DFT results

PdCu3 (R-3m), Zn substituting for Pd, under -1% of biaxial strain in the (111) plane, 25% Zn; DFT-r2SCAN; density of states within about 0.4 eV of the Fermi level: 0.270 states/eV per atom